Formula; Case; Functional; Remark; Result
Si; nearest-neighbor C(i)–Pt(Si) pair, charge -1, spin 1/2, about Cs symmetry, nucleus: Si with 1 C at 1.81 Å and 3 Si at 2.34 to 2.42 Å, 1.81 Å from the atom with the most spin; PBEsol on HSE06 geometries; "another electronic state than HSE06's; the isotropic part lacks core polarization"; "isotropic hyperfine constant a(²⁹Si) 0.26 MHz; A_dip(²⁹Si) (A∥ = A_iso + 2A_dip) 0.42 MHz"
amorphous In-Ga-Zn oxide (In:Ga:Zn = 3:1:2); O atom (bonded to 1 In, 1 Ga and 1 Zn at 1.80 to 2.07 Å), defect-free, quenched sample 3; r²SCAN with semicore states; "such values missed their lab check; a learned potential made the glass"; C_Q(¹⁷O) 4.94 MHz
displacement of 2 H2O from aqueous [Fe(H2O)6]³⁺ by one C2O4²⁻ ion to form [Fe(C2O4)(H2O)4]⁺; ligand, in any protonation state: oxalate; ωB97M-V/SMD//B3LYP-D4 with no outer waters; "this method missed its lab check; the method's mean absolute error on like measurements is 8.1 log units"; "log K for binding at 25 °C 26.3; standard Gibbs free energy change for the reaction at 25 °C -150.0 kJ/mol"
Al2O3; recoiling Al atom, corundum structure, bonded to 6 O, 190-atom cell at 0 K, kicked along [0.05 0.95 -1 -0.04], 38° from pointing at a bonded neighbour, on a line that passes 0.8 Å from the O atom 4.3 Å ahead, one trajectory after a recoil of 17.2 eV; PBEsol on r²SCAN geometries; not checked against measurements; stored defect energy after relaxation 5.91 eV
aqueous cleavage of the In-O bond of In(OH)2(H2O)-OSn(OH)3 (a cluster model of an oxide of In, Ga, Zn or Sn, such as IGZO or ITO) by acid hydrolysis with H3O⁺; microsolvated by 3 additional H2O, c(etchant) = 1 mol/L, bond hydrolysis; PBE0-D3(BJ)/SMD//B3LYP-D4; "this method missed its lab check; the change with temperature is unreliable; the metal has fewer neighbors than in many solids, so may react far more easily than its film; the metal may hold too few waters; ωB97M-V's barriers on metals are below measured ones; forms with a further bridge, which can be much lower, were left out"; "log10 of the pseudo-first-order Eyring rate constant per bond in s⁻¹ at 80 °C and 1 mol/L etchant 5.8; log10 of the pseudo-first-order Eyring rate constant per bond in s⁻¹ at 160 °C and 1 mol/L etchant 6.8"
a single Rh adatom at a B step (with a triangular microfacet), with Mn in every second site of its edge, of Rh(111); -; r²SCAN+rVV10; "this method missed its lab check on barriers; the adatom is metastable, as it's lower once it enters or rearranges the surface; the added element's arrangement is assumed"; "E_d on the upper terrace (hop mechanism) 0.209 eV; E_d for hopping along the lower side of the step edge 0.612 eV; activation energy for hopping down over the step edge, starting at the upper edge 1.010 eV; excess energy of the hop-down transition state over the terrace-hop transition state 0.761 eV; step-descent barrier by exchange, from the upper step edge 0.040 eV; excess energy of the exchange-descent transition state over the terrace-diffusion transition state -0.208 eV"
wurtzite Al0.67Sc0.33N with Ga on 50% of the cation sites; stress-free, one quasi-random Ga24Sc16Al8N48 cell; r²SCAN+rVV10; -; "ECN(N) 3.9; average bond length l_av of N 1.978 Å"
bare TiN(100); "reaction [C5H7O2]* + Mo(MeCp)(CO)2(NO) → [C5H7O2]Mo(MeCp)(CO)(NO)* + CO (Mo(MeCp)(CO)2(NO) = dicarbonyl(methylcyclopentadienyl)(nitrosyl)molybdenum) at a full inhibitor layer of acetylacetone (enol) (bound by Hacac → C5H7O2* + ½ H2; 3.4 per nm²), 1.78 nm² cell, gas at 10 Pa"; transition-state theory on optB88-vdW//r²SCAN+rVV10; "not checked against measurements; from a constrained structure, not a true saddle; its electronic state is in doubt; the final products' energy is unknown; with estimated vibrations"; "log10 of the net rate per site in s⁻¹ at 150 °C, for this reaction in the absence of competing ones -43.1; log10 of the net rate per site in s⁻¹ at 250 °C, for this reaction in the absence of competing ones -35.6; log10 of the net rate per site in s⁻¹ at 350 °C, for this reaction in the absence of competing ones -30.4"